Computed values

crystal; space group; case; functional; remark; result
KSrRhF6; #149; under biaxial strain of +1.5% in the (11-20) plane; HSE06; -; calculated Eg^dir 4.523 eV
ScNaTe2; P-421m; -; LDA; doubtful; me* 0.53 m0
Cd2HgS3; #156; -; HSE06; -; calculated band gap 1.37 eV
Co4SbAs3S4; P1; -; r²SCAN+rVV10; -; volume 14.8 Å³/atom